Computed values

Formula; System; Functional; Remark; Net Bader charge per area of the B [e/nm²]
fcc Ir(111)/Ir(111) interface with 3.5 × 10¹⁴ B atoms/cm² between the two sides; bottom-up layer sequence, 0° between close-packed rows, leads aligned with one another; r²SCAN; an idealized interface; 1.0